Computed values

We ran MACE-MPA-0+D3(BJ) (machine-learned potential) on Nb substituting for Ge in Ag2GeTe3 in Cc (1 in 6) and found that its substitution energy is -0.03 eV.